{"compound": "Ge", "space_group": "Fd-3m", "system": "substitutional Pb solute on the Ge site at a coherent (111) twin boundary, net charge 0 e", "method": "r2SCAN (VASP)", "remark": "not checked against measurements; no larger than its uncertainty", "Δγ per 1% of sites (dilute random solution estimate) [mJ/m²]": -0.2}
{"compound": "Cu", "space_group": "Fm-3m", "system": "niobium replacing copper at the intrinsic stacking fault on the (111) plane", "method": "r²SCAN", "remark": "this method missed its lab check", "Δγ per 1% of sites (dilute random solution estimate) [mJ/m²]": 0.4}
{"compound": "Rh", "space_group": "Fm-3m", "system": "Te on Rh's site at the coherent twin boundary on (111)", "method": "r²SCAN", "remark": "this method missed its lab check", "Δγ per 1% of sites (dilute random solution estimate) [mJ/m²]": -3.7}
{"compound": "Hf", "space_group": "P63/mmc", "system": "Bi on Hf's site at the I2 stacking fault on (0001)", "method": "r²SCAN", "remark": "this method missed its lab check", "Δγ per 1% of sites (dilute random solution estimate) [mJ/m²]": -36.6}